First-principles data

1. InAlAsSb (No. 160), (11-20) slab, 5.8 Å film: GGA-PBEsol (remark: doubtful: the cell's symmetry or starting geometry may have kept it from a lower structure) surface energy 0.58 J/m2
2. MoCrO4 (No. 65), (100) slab, 9.7 Å film: GGA-PBE (remark: not the ground state) surface energy 1.14 J/m2
3. B1 lead selenide, (001) slab, 15.4 Å film: revPBE (remark: doubtful: it includes the strain energy of another functional's geometry) surface energy 0.13 J/m2
4. W3Mo (No. 65), (010) slab, 4.4 Å film: DFT-LDA surface energy 3.39 J/m2